Compound & Space group & Case & Functional & Remark & Result \\
\hline
zinc-blende GaAs & F-43m & interstitial Ni, neutral, 1e20 defects/cm³ & PBEsol (partly with r2SCAN force constants) + T-matrix and Boltzmann transport & the same calculation in r2SCAN missed its lab check; rough, as an atom is too loosely held to be harmonic & lattice thermal conductivity at 300 K with defect scattering from force-constant changes only (defect mass neglected) 24.7 W m⁻¹ K⁻¹ \\
3C-silicon carbide & F-43m, #216 & silicon-site bismuth (Bi_Si), charge state +1, free-carrier scattering neglected, defect concentration 1 × 10²⁰ cm⁻³ & r2SCAN + T-matrix and Boltzmann transport & this method missed its lab check on dopants that give free carriers; the defect's scattering is probably a little low & LTC at 300 K with a 20 nm boundary MFP 30.9 W m⁻¹ K⁻¹; LTC at 300 K with a 100 nm boundary MFP 68.4 W m⁻¹ K⁻¹; LTC at 300 K with a 1000 nm boundary MFP 104 W m⁻¹ K⁻¹ \\
zincblende GeSi & - & silicon-site manganese (Mn_Si), ordered host lattice, charge-neutral defect, N↑ − N↓ = 3 & HSE06 (partly with r2SCAN force constants) + T-matrix and Boltzmann transport & the same calculation in r2SCAN missed its lab check; leaves out scattering by the defect's spin or reorientation; rough, as it's largely extrapolated to long waves; rough, as its electronic state depends on the k-points; the real, disordered material conducts heat much less well & κL at 300 K with 1 × 10²¹ defects/cm³ 9.35 W m⁻¹ K⁻¹ \\
alpha-alumina & - & aluminum-site tin (Sn_Al), charge state -1, free-carrier scattering neglected, defect concentration 1 × 10²⁰ cm⁻³, directionally averaged & r2SCAN + T-matrix and Boltzmann transport & this method missed its lab check on dopants that give free carriers; the defect's scattering is probably a little low; may not be converged in the phonon mesh & κL (300 K, defect IFC perturbation only) 32.0 W m⁻¹ K⁻¹ \\
monoclinic HfO2 & P21/c & Be on Hf's site, charge -2, Be relaxed off the site, like an interstitial beside a vacancy, no free-carrier scattering, 1e20 defects/cm³, averaged over directions & PBEsol (partly with r2SCAN force constants) + T-matrix and Boltzmann transport & the same calculation in r2SCAN missed its lab check on dopants that give free carriers; the host's anharmonic force constants fit less well than usual & LTC at 300 K with the defect modelled solely by its mass difference ΔM 12.2 W m⁻¹ K⁻¹ \\
indium phosphide & - & indium-site carbon (C_In), charge state +1, free-carrier scattering neglected, defect concentration 1 × 10²⁰ cm⁻³ & HSE06 (partly with r2SCAN force constants) + T-matrix and Boltzmann transport & the same calculation in r2SCAN missed its lab check on dopants that give free carriers & LTC at 300 K with the defect modelled solely by its mass difference ΔM 36.9 W m⁻¹ K⁻¹ \\
aluminum nitride & - & aluminum-site scandium (Sc_Al), direction-averaged, at a neutral defect density of 1e20 cm^-3 & r2SCAN + T-matrix and Boltzmann transport & this method missed its lab check & LTC at 300 K with the defect modelled solely by its mass difference ΔM 272 W m⁻¹ K⁻¹; κL (300 K, defect IFC perturbation only) 238 W m⁻¹ K⁻¹ \\
cubic boron arsenide & - & boron-site phosphorus (P_B), charge state +2, free-carrier scattering neglected, defect concentration 1 × 10²⁰ cm⁻³ & PBEsol (partly with r2SCAN force constants) + T-matrix and Boltzmann transport & the same calculation in r2SCAN missed its lab check on dopants that give free carriers; from a small supercell, whose images affect the defect strongly & LTC at 300 K with a 20 nm boundary MFP 20.5 W m⁻¹ K⁻¹; LTC at 300 K with a 100 nm boundary MFP 65.2 W m⁻¹ K⁻¹; LTC at 300 K with a 1000 nm boundary MFP 166 W m⁻¹ K⁻¹ \\
wurtzite GaN & P63mc & Pb on Ga's site, charge +1, no free-carrier scattering, 1e20 defects/cm³, averaged over directions & HSE06 (partly with r2SCAN force constants) + T-matrix and Boltzmann transport & the same calculation in r2SCAN missed its lab check on dopants that give free carriers; the defect's scattering is probably a little low; from a small supercell, whose images affect the defect strongly & κL (300 K, defect IFC perturbation only) 188 W m⁻¹ K⁻¹ \\
cubic diamond (carbon) & - & ruthenium on a lattice site (Ru_C), charge q = 0, n_def = 1×10²⁰ cm⁻³ & HSE06 (partly with r2SCAN force constants) + T-matrix and Boltzmann transport & the same calculation in r2SCAN missed its lab check; from a small supercell, whose images affect the defect strongly & LTC at 300 K with a 20 nm boundary MFP 64.8 W m⁻¹ K⁻¹; LTC at 300 K with a 100 nm boundary MFP 181 W m⁻¹ K⁻¹; LTC at 300 K with a 1000 nm boundary MFP 352 W m⁻¹ K⁻¹ \\
β-gallium oxide & C2/m, #12 & gallium-site platinum (Pt_Ga), Ga_oct site, charge state +1, scattering by free carriers not included, isotropic average & HSE06 (partly with r2SCAN force constants) + T-matrix and Boltzmann transport & the same calculation in r2SCAN missed its lab check on dopants that give free carriers; the defect's scattering is probably a little low & κL at 300 K with 1 × 10¹⁷ defects/cm³ 16.2 W m⁻¹ K⁻¹; kL (300 K, defect conc. 1e18 cm⁻³) 16.2 W m⁻¹ K⁻¹; phonon thermal conductivity at 300 K and a defect density of 1 × 10¹⁹ cm⁻³ 16.1 W m⁻¹ K⁻¹; lattice thermal conductivity at 300 K for a defect concentration of 1 × 10²⁰ cm⁻³ 14.7 W m⁻¹ K⁻¹; κL at 300 K with 1 × 10²¹ defects/cm³ 9.41 W m⁻¹ K⁻¹ \\
bixbyite indium oxide & Ia-3, #206 & indium-site germanium (Ge_In), In position of site symmetry S6, defect charge +1, electron-phonon scattering not included & r2SCAN + T-matrix and Boltzmann transport & this method missed its lab check on dopants that give free carriers; the defect's scattering is probably a little low & κL at 300 K with 1 × 10¹⁷ defects/cm³ 13.4 W m⁻¹ K⁻¹; kL (300 K, defect conc. 1e18 cm⁻³) 13.4 W m⁻¹ K⁻¹; phonon thermal conductivity at 300 K and a defect density of 1 × 10¹⁹ cm⁻³ 13.4 W m⁻¹ K⁻¹; lattice thermal conductivity at 300 K for a defect concentration of 1 × 10²⁰ cm⁻³ 12.8 W m⁻¹ K⁻¹; κL at 300 K with 1 × 10²¹ defects/cm³ 10.0 W m⁻¹ K⁻¹ \\
gallium phosphide & - & phosphorus-site nitrogen (N_P), charge q = 0, n_def = 1×10²⁰ cm⁻³ & HSE06 (partly with r2SCAN force constants) + T-matrix and Boltzmann transport & the same calculation in r2SCAN missed its lab check & LTC at 300 K with a 20 nm boundary MFP 7.34 W m⁻¹ K⁻¹; LTC at 300 K with a 100 nm boundary MFP 18.7 W m⁻¹ K⁻¹; LTC at 300 K with a 1000 nm boundary MFP 46.5 W m⁻¹ K⁻¹ \\
magnesium oxide & - & magnesium-site bismuth (Bi_Mg), charge state +1, free-carrier scattering neglected, defect concentration 1 × 10²⁰ cm⁻³ & HSE06 (partly with r2SCAN force constants) + T-matrix and Boltzmann transport & the same calculation in r2SCAN missed its lab check on dopants that give free carriers & LTC at 300 K with the defect modelled solely by its mass difference ΔM 41.7 W m⁻¹ K⁻¹ \\
boron nitride & F-43m, #216 & nitrogen-site hydrogen (H_N), q = -2, H relaxed into a vacancy–H_i-like complex, phonon–electron scattering omitted, n_def = 1 × 10^20 cm^-3 & PBEsol (partly with r2SCAN force constants) + T-matrix and Boltzmann transport & the same calculation in r2SCAN missed its lab check on dopants that give free carriers; the defect's scattering is probably a little low; from a small supercell, whose images affect the defect strongly; rough, as a distortion around the defect is nearly unstable & κL (300 K, defect IFC perturbation only) 325 W m⁻¹ K⁻¹ \\
indium gallium zinc oxide & R3m, #160 & indium-site calcium (Ca_In), ordered structure, charge state -1, phonon-carrier scattering neglected, directionally averaged & HSE06 (partly with r2SCAN force constants) + T-matrix and Boltzmann transport & the same calculation in r2SCAN missed its lab check on dopants that give free carriers; the defect's scattering is probably a little low; the real, disordered material conducts heat much less well & κL at 300 K with 1 × 10¹⁷ defects/cm³ 25.4 W m⁻¹ K⁻¹; kL (300 K, defect conc. 1e18 cm⁻³) 25.4 W m⁻¹ K⁻¹; phonon thermal conductivity at 300 K and a defect density of 1 × 10¹⁹ cm⁻³ 25.2 W m⁻¹ K⁻¹; lattice thermal conductivity at 300 K for a defect concentration of 1 × 10²⁰ cm⁻³ 23.6 W m⁻¹ K⁻¹; κL at 300 K with 1 × 10²¹ defects/cm³ 16.8 W m⁻¹ K⁻¹ \\
wurtzite InN & P63mc & P on In's site, charge +2, no free-carrier scattering, averaged over directions & HSE06 (partly with r2SCAN force constants) + T-matrix and Boltzmann transport & the same calculation in r2SCAN missed its lab check on dopants that give free carriers; the defect's scattering is probably a little low & κL at 300 K with 1 × 10¹⁷ defects/cm³ 132 W m⁻¹ K⁻¹; kL (300 K, defect conc. 1e18 cm⁻³) 128 W m⁻¹ K⁻¹; phonon thermal conductivity at 300 K and a defect density of 1 × 10¹⁹ cm⁻³ 106 W m⁻¹ K⁻¹; lattice thermal conductivity at 300 K for a defect concentration of 1 × 10²⁰ cm⁻³ 60.2 W m⁻¹ K⁻¹; κL at 300 K with 1 × 10²¹ defects/cm³ 24.4 W m⁻¹ K⁻¹ \\
aluminum arsenide & - & aluminum-site beryllium (Be_Al), charge state -1, free-carrier scattering neglected, defect concentration 1 × 10²⁰ cm⁻³ & HSE06 (partly with r2SCAN force constants) + T-matrix and Boltzmann transport & the same calculation in r2SCAN missed its lab check on dopants that give free carriers; the defect's scattering is probably a little low & LTC at 300 K with a 20 nm boundary MFP 8.58 W m⁻¹ K⁻¹; LTC at 300 K with a 100 nm boundary MFP 22.5 W m⁻¹ K⁻¹; LTC at 300 K with a 1000 nm boundary MFP 51.0 W m⁻¹ K⁻¹ \\
zinc oxide & - & zinc-site erbium (Er_Zn), charge state +1, free-carrier scattering neglected, defect concentration 1 × 10²⁰ cm⁻³ & r2SCAN + T-matrix and Boltzmann transport & this method missed its lab check on dopants that give free carriers; the defect's scattering is probably a little low & phonon thermal conductivity normal to the c-axis at 300 K 26.2 W m⁻¹ K⁻¹; κL ∥ c at 300 K 27.2 W m⁻¹ K⁻¹ \\